PBEsol+U run on Eu2Pd2Ag (C2/c) finished: DOS near E_F (about ±0.2 eV) = 0.335 states/eV per atom, spin polarization near the Fermi level = 20.51 %, largest local magnetic moment (spin contribution) = 6.750 μB
r²SCAN run on AlMo3 (Fm-3m) finished: DOS near E_F (about ±0.2 eV) = 0.803 states/eV per atom, average v_F = 4.622 10⁵ m/s, G_H = 68.52 GPa, Young's modulus (Voigt–Reuss–Hill average) = 186.8 GPa, stiffness matrix element C11 = 271.9 GPa, stiffness matrix element C12 = 206.3 GPa